Computed values

Q: What does r2SCAN+U give for F6 Na2 W1 [P4_2/mnm, tetragonal]?
A: The field gradient Vzz (Na) is 0.70 ×10²¹ V/m², the field gradient's asymmetry (Na) is 0.45, the quadrupole coupling size (Na) is 1.77 MHz, the highest NQR line (Na) is 0.914 MHz, the field gradient Vzz (W) is -27.3 ×10²¹ V/m² and the field gradient's asymmetry (W) is 0.01.

Q: What does r²SCAN give for V3CrCo12 [P4/mmm]?
A: The field gradient Vzz (Cr) is -0.01 ×10²¹ V/m².

Q: What does r²SCAN give for Hf1 Mg1 Zr2 [R3m, rhombohedral]?
A: The field gradient Vzz (Mg) is -1.93 ×10²¹ V/m², the field gradient's asymmetry (Mg) is 0.00, the quadrupole coupling size (Mg) is 9.31 MHz, the highest NQR line (Mg) is 2.79 MHz, the field gradient Vzz (Hf) is 10.4 ×10²¹ V/m² and the field gradient's asymmetry (Hf) is 0.00.

Q: What does r²SCAN give for Al1 Ca1 Pt2 [Pmmn, orthorhombic]?
A: The field gradient Vzz (Ca) is -2.78 ×10²¹ V/m², the field gradient's asymmetry (Ca) is 0.57, the quadrupole coupling size (Ca) is 2.75 MHz, the highest NQR line (Ca) is 0.568 MHz, the field gradient Vzz (Al) is 3.04 ×10²¹ V/m² and the field gradient's asymmetry (Al) is 0.24.

Q: What does r2SCAN+rVV10 give for Cs1 Se5 Ti1 U1 [Pmma, orthorhombic]?
A: The field gradient Vzz (Cs) is 2.05 ×10²¹ V/m², the field gradient's asymmetry (Cs) is 0.33, the quadrupole coupling size (Cs) is 0.170 MHz, the highest NQR line (Cs) is 0.036 MHz, the field gradient Vzz (Ti) is -3.26 ×10²¹ V/m² and the field gradient's asymmetry (Ti) is 0.07.

Q: What does r²SCAN give for As1 Ni1 Sr1 [P6_3/mmc, hexagonal]?
A: The field gradient Vzz (Sr) is -3.80 ×10²¹ V/m², the field gradient's asymmetry (Sr) is 0.00, the quadrupole coupling size (Sr) is 28.0 MHz, the highest NQR line (Sr) is 4.67 MHz, the field gradient Vzz (As) is -2.24 ×10²¹ V/m² and the field gradient's asymmetry (As) is 0.00.

Task: estimate the r²SCAN result for Co1 La1 Rh1 Sn2 [P4/nmm, tetragonal].
Answer: field gradient Vzz (La) 2.15 ×10²¹ V/m², field gradient's asymmetry (La) 0.04, quadrupole coupling size (La) 10.7 MHz, highest NQR line (La) 2.29 MHz, field gradient Vzz (Co) -2.07 ×10²¹ V/m² and field gradient's asymmetry (Co) 0.59

Task: estimate the r²SCAN result for Ag4 Ba1 Ga2 [Cmmm, orthorhombic].
Answer: field gradient Vzz (Ba) -1.56 ×10²¹ V/m², field gradient's asymmetry (Ba) 0.06, quadrupole coupling size (Ba) 8.89 MHz, highest NQR line (Ba) 4.45 MHz, field gradient Vzz (Ga) -1.20 ×10²¹ V/m² and field gradient's asymmetry (Ga) 0.19

Task: estimate the r²SCAN result for SrAcAl3O7 [Cmm2].
Answer: field gradient Vzz (Sr) -6.97 ×10²¹ V/m², field gradient's asymmetry (Sr) 0.33, quadrupole coupling size (Sr) 51.4 MHz, highest NQR line (Sr) 8.49 MHz, field gradient Vzz (Ac) -38.2 ×10²¹ V/m² and field gradient's asymmetry (Ac) 0.28

Task: estimate the r²SCAN result for Ba3 Pd4 Zn2 [C2/m, monoclinic].
Answer: field gradient Vzz (Zn) 7.50 ×10²¹ V/m², field gradient's asymmetry (Zn) 0.44, quadrupole coupling size (Zn) 22.1 MHz and highest NQR line (Zn) 6.41 MHz

Task: estimate the r²SCAN result for Cs1 Fe1 S3 Sc1 [Cmcm, orthorhombic].
Answer: field gradient Vzz (Cs) 8.58 ×10²¹ V/m², field gradient's asymmetry (Cs) 0.71, quadrupole coupling size (Cs) 0.711 MHz, highest NQR line (Cs) 0.144 MHz, field gradient Vzz (Fe) 14.4 ×10²¹ V/m² and field gradient's asymmetry (Fe) 0.33

Q: What does r2SCAN+U give for Ag1 Cu1 O4 V1 [I-4, tetragonal]?
A: The field gradient Vzz (Ag) is 12.3 ×10²¹ V/m², the field gradient's asymmetry (Ag) is 0.00, the field gradient Vzz (Cu) is -14.5 ×10²¹ V/m², the field gradient's asymmetry (Cu) is 0.00, the quadrupole coupling size (Cu) is 77.3 MHz and the highest NQR line (Cu) is 38.6 MHz.

Task: estimate the r²SCAN result for Cu2 Mn1 Ni1 [I4/mmm, tetragonal].
Answer: field gradient Vzz (Mn) 0.92 ×10²¹ V/m², field gradient's asymmetry (Mn) 0.00, quadrupole coupling size (Mn) 7.31 MHz, highest NQR line (Mn) 2.19 MHz, field gradient Vzz (Ni) -4.09 ×10²¹ V/m² and field gradient's asymmetry (Ni) 0.00

Task: estimate the r²SCAN result for BaPdAg2 [Cmcm].
Answer: field gradient Vzz (Ba) 8.67 ×10²¹ V/m², field gradient's asymmetry (Ba) 0.80, quadrupole coupling size (Ba) 49.5 MHz, highest NQR line (Ba) 27.2 MHz, field gradient Vzz (Pd) 10.4 ×10²¹ V/m² and field gradient's asymmetry (Pd) 0.15

Q: What does r2SCAN+U give for F6 Fe1 Na2 [I4/mmm, tetragonal]?
A: The field gradient Vzz (Na) is -0.058 ×10²¹ V/m², the field gradient's asymmetry (Na) is 0.00, the quadrupole coupling size (Na) is 0.147 MHz, the highest NQR line (Na) is 0.073 MHz, the field gradient Vzz (Fe) is 7.20 ×10²¹ V/m² and the field gradient's asymmetry (Fe) is 0.00.

Task: estimate the r2SCAN+rVV10 result for Ag1 Np1 Sr1 Te3 [P2_1/m, monoclinic].
Answer: field gradient Vzz (Ag) 2.08 ×10²¹ V/m², field gradient's asymmetry (Ag) 0.28, field gradient Vzz (Sr) -2.12 ×10²¹ V/m², field gradient's asymmetry (Sr) 0.38, quadrupole coupling size (Sr) 15.7 MHz and highest NQR line (Sr) 2.58 MHz

Task: estimate the r2SCAN+U+rVV10 result for H4 N1 O7 V3 [P-1, triclinic].
Answer: field gradient Vzz (N) -0.42 ×10²¹ V/m², field gradient's asymmetry (N) 0.36, quadrupole coupling size (N) 0.206 MHz and highest NQR line (N) 0.173 MHz

Task: estimate the r²SCAN result for Al1 Au3 La2 [Fmmm, orthorhombic].
Answer: field gradient Vzz (Al) 4.06 ×10²¹ V/m², field gradient's asymmetry (Al) 0.10, quadrupole coupling size (Al) 14.4 MHz and highest NQR line (Al) 4.31 MHz

Q: What does r²SCAN give for Y2AgSi [Amm2]?
A: The field gradient Vzz (Ag) is 5.92 ×10²¹ V/m², the field gradient's asymmetry (Ag) is 0.71, the field gradient Vzz (Si) is -1.39 ×10²¹ V/m² and the field gradient's asymmetry (Si) is 0.17.

Q: What does r2SCAN+rVV10 give for Cd1 F6 Sn2 [P-1, triclinic]?
A: The field gradient Vzz (Cd) is 3.02 ×10²¹ V/m² and the field gradient's asymmetry (Cd) is 0.19.

Task: estimate the r2SCAN+U result for Cr1 O24 P6 W3 [P1, triclinic].
Answer: field gradient Vzz (Cr) -0.51 ×10²¹ V/m², field gradient's asymmetry (Cr) 0.67, quadrupole coupling size (Cr) 1.86 MHz and highest NQR line (Cr) 0.997 MHz

Task: estimate the r²SCAN result for Cr1 Fe1 Rb1 S3 [P2_1/m, monoclinic].
Answer: field gradient Vzz (Cr) 0.92 ×10²¹ V/m², field gradient's asymmetry (Cr) 0.82, quadrupole coupling size (Cr) 3.33 MHz and highest NQR line (Cr) 1.84 MHz

Q: What does r2SCAN+U give for Mn1 O8 P2 Sn1 [P2_1/m, monoclinic]?
A: The field gradient Vzz (Mn) is -6.62 ×10²¹ V/m², the field gradient's asymmetry (Mn) is 0.54, the quadrupole coupling size (Mn) is 52.9 MHz, the highest NQR line (Mn) is 15.1 MHz, the field gradient Vzz (Sn) is 8.68 ×10²¹ V/m² and the field gradient's asymmetry (Sn) is 0.77.

Q: What does r²SCAN give for CaO2 [C2/c]?
A: The field gradient Vzz (Ca) is 0.92 ×10²¹ V/m², the field gradient's asymmetry (Ca) is 0.51, the quadrupole coupling size (Ca) is 0.910 MHz, the highest NQR line (Ca) is 0.190 MHz, the field gradient Vzz (O) is 29.5 ×10²¹ V/m² and the field gradient's asymmetry (O) is 0.08.

Q: What does r²SCAN give for Ge2 Mg1 Rh2 [I4/mmm, tetragonal]?
A: The field gradient Vzz (Ge) is -1.03 ×10²¹ V/m², the field gradient's asymmetry (Ge) is 0.00, the quadrupole coupling size (Ge) is 4.88 MHz and the highest NQR line (Ge) is 0.813 MHz.

Task: estimate the r²SCAN result for In3 Ni1 Sn2 Y3 [P-62m, hexagonal].
Answer: field gradient Vzz (In) -11.1 ×10²¹ V/m², field gradient's asymmetry (In) 0.42, quadrupole coupling size (In) 206 MHz, highest NQR line (In) 33.9 MHz, field gradient Vzz (Sn) -15.7 ×10²¹ V/m² and field gradient's asymmetry (Sn) 0.01

Task: estimate the r2SCAN+rVV10 result for ordered Mg0.5Cd0.5Se [P-4m2, tetragonal].
Answer: field gradient Vzz (Mg) 0.23 ×10²¹ V/m², field gradient's asymmetry (Mg) 0.00, quadrupole coupling size (Mg) 1.13 MHz, highest NQR line (Mg) 0.338 MHz, field gradient Vzz (Cd) -1.05 ×10²¹ V/m² and field gradient's asymmetry (Cd) 0.00

Q: What does r²SCAN give for Ta2NiRh [P4mm]?
A: The field gradient Vzz (Ni) is -3.75 ×10²¹ V/m², the field gradient's asymmetry (Ni) is 0.00, the quadrupole coupling size (Ni) is 14.7 MHz, the highest NQR line (Ni) is 7.34 MHz, the field gradient Vzz (Rh) is -11.9 ×10²¹ V/m² and the field gradient's asymmetry (Rh) is 0.00.

Q: What does r2SCAN+rVV10 give for Br5 Hg2 Li1 [P1, triclinic]?
A: The field gradient Vzz (Li) is -0.031 ×10²¹ V/m², the field gradient's asymmetry (Li) is 0.93, the quadrupole coupling size (Li) is 0.030 MHz and the highest NQR line (Li) is 0.017 MHz.

Task: estimate the r²SCAN result for Al1 In2 La3 [P-3m1, trigonal].
Answer: field gradient Vzz (Al) 0.02 ×10²¹ V/m²

Q: What does r²SCAN give for Mg2PdCuGa4 [Amm2]?
A: The field gradient Vzz (Pd) is 2.61 ×10²¹ V/m², the field gradient's asymmetry (Pd) is 0.58, the quadrupole coupling size (Pd) is 41.6 MHz, the highest NQR line (Pd) is 11.8 MHz, the field gradient Vzz (Cu) is 1.28 ×10²¹ V/m² and the field gradient's asymmetry (Cu) is 0.97.

Task: estimate the r²SCAN result for Ag1 La2 Ni4 P3 [P-4m2, tetragonal].
Answer: field gradient Vzz (La) 2.62 ×10²¹ V/m², field gradient's asymmetry (La) 0.57, quadrupole coupling size (La) 13.1 MHz, highest NQR line (La) 2.70 MHz, field gradient Vzz (Ag) 7.36 ×10²¹ V/m² and field gradient's asymmetry (Ag) 0.00